| crystal | space group | functional | remark | result | measured |
|---|---|---|---|---|---|
| RbAu intermetallic | I41/amd, No. 141 | r2SCAN | - | enthalpy of formation -0.3 eV atom⁻¹ | - |
| Li2PdSb | F-43m | r²SCAN with the coupling to phonons | - | linear specific heat coefficient at the r2SCAN level 4.19 mJ/(mol K²) | - |
| CsTe2O6 | R-3m, No. 166 | r2SCAN | - | r2SCAN electronic dielectric constant 6.02 | - |
| PbF2 (lead fluoride) | P-62m, No. 189 | HSE06 | - | theoretical minimum direct band gap 4.45 eV | PbF2 (cubic, Fm-3m): band gap = 5.0 eV |
| CuSe | F-43m | r²SCAN+rVV10 | - | mass density 5.95 g/cm³; E_coh 3.58 eV atom⁻¹; N(EF) 0.79 per eV per atom | CuSe (P63/mmc): cohesive energy = 603 kJ/mol (heats of formation); CuSe (klockmannite, P63/mmc): density = 6.122 g/cm³ (298 K, X-ray density) |
| LiZnNb3O9 (lithium zinc niobium oxide) | P3c1, No. 158 | HSE06 | - | theoretical band-gap energy 4.6 eV | - |
| Ra4Hg intermetallic | I4/m, No. 87 | PBEsol | - | logarithmically averaged phonon energy ħω_log 4.6 meV; defect-free London length λL 89 nm; ξ0 (clean limit) 518 nm; product λ⟨ω²⟩ of EPC constant and mean square phonon frequency 15 meV² | - |
| BaCu4As2 (barium copper arsenide) | R-3m, No. 166 | r²SCAN+rVV10 | - | width of the spectral range with hyperbolic behavior 0.00 eV; C*ab 5; CIELAB lightness 74; red–green coordinate a* 1; CIELAB yellow-blue coordinate b* 4; minimum principal-axis plasma energy ħω_p,min 2.76 eV | - |
| ThPd5 intermetallic | Cmmm, No. 65 | r2SCAN | - | enthalpy of formation -0.7 eV atom⁻¹ | - |
| RbBiTe2 (rubidium bismuth telluride) | R-3m, No. 166 | HSE06 | - | theoretical band-gap energy 1.6 eV | - |
| SnBeB2O5 | P21/c, No. 14 | r2SCAN | - | mass density 3.93 g/cm³; formation energy with respect to competing phases 17 meV/atom; E_coh 6.13 eV atom⁻¹ | - |
| SrCaPb intermetallic | Pnma, No. 62 | PBEsol, Reuss's bound at 300 K | - | bulk modulus in the Reuss approximation at room temperature calculated with the PBEsol functional 27.6 GPa | - |
| Li2RhSb (lithium rhodium antimonide) | F-43m, No. 216 | r²SCAN+rVV10 | - | magnetic moment 0.0 μB/atom | - |
| Li2Ag2Al intermetallic | R-3m, No. 166 | r2SCAN | - | enthalpy of formation -0.2 eV atom⁻¹ | - |
| Ru2Pd2Be3Al intermetallic | P4/mmm, No. 123 | r2SCAN | the magnetic order is undecided | magnetic moment 0.0 μB/atom | - |
| α-NbO2 | I41/a | r²SCAN, of the electrons alone, at long wavelengths | - | index of refraction (n) 3.120; refractive index anisotropy (Δn) 0.036 | - |
| BaGe2Br6 | P4/mmm | r²SCAN+rVV10 | - | atomic volume 36 Å^3/atom | - |
| AlPS4 | P-42c, No. 112 | r2SCAN | - | electron density-of-states effective mass 0.82 m_0; electron effective mass along the lightest direction (r2SCAN) 0.73 m_0; maximum directional electron effective mass 1.13 m_0; energy of the next band above the CBM at the same k-point, relative to the CBM 0.75 eV; valence-band DOS effective mass 3.17 m_0; smallest principal effective mass of holes 1.47 m_0 | - |
| CsBrF | P4/mmm | r2SCAN | - | minimum principal-axis plasma energy ħω_p,min 0.12 eV; flat-surface solar absorptance 64 %; plasmonic quality factor −ε1/ε2 at 1550 nm 6.83; power reflection coefficient at 1550 nm 36 %; polarization-dependent reflectance difference (1550 nm) 91 points | - |
| K2AuSb (potassium gold antimonide) | Cmcm, No. 63 | DD-r²SCANH with spin-orbit coupling | - | DD-r²SCANH direct–fundamental gap difference Eg,dir − Eg 0.11 eV | - |
| Au3TaTe4 (gold tantalum telluride) | P-43m, No. 215 | r²SCAN+rVV10 | without LO-TO splitting | highest Γ-point phonon frequency 190 cm⁻¹ | - |
| Zr5Ba5Ge2S19 | C2/m, No. 12 | HSE06 | - | theoretical minimum direct band gap 1.80 eV | - |
| BiCr3S6 | C2/m | r²SCAN+rVV10 | - | effective hole mass mh* along the direction of largest mass 1.82 m_0; splitting between the top two valence bands at the VBM 0.57 eV; minimum CB to CB+1 separation ΔE_min around the CBM 0.30 eV; minimum VB1–VB2 splitting over states near the VBM 0.27 eV | - |
| Li4CuBeGe2 (lithium copper beryllium germanide) | P-6m2, No. 187 | r2SCAN | - | magnetic moment 0.0 μB/atom | - |